Calculated properties

With r²SCAN with HSE06 band edges, we obtain for Zn_i in inverse spinel Zn2SnO4 (#74) (remark: further charges may be stable) a trap level E_t − E_v (+2/+1) of 2.71 eV, a trap depth E_c − E_t (+2/+1) of 0.11 eV, a trap level E_t − E_v (+1/0) of 2.79 eV and a trap depth E_c − E_t (+1/0) of 0.03 eV.

Calculations on O vacancy in Sr2RhTaO6 (I4/m) (site 8h at 0.22 0.29 0) with DD-RSH-CAM (remark: further charges may be stable) yield a trap level E_t − E_v (+2/+1) of 1.24 eV, a trap depth E_c − E_t (+2/+1) of 2.98 eV, a trap level E_t − E_v (+1/0) of 2.38 eV and a trap depth E_c − E_t (+1/0) of 1.84 eV.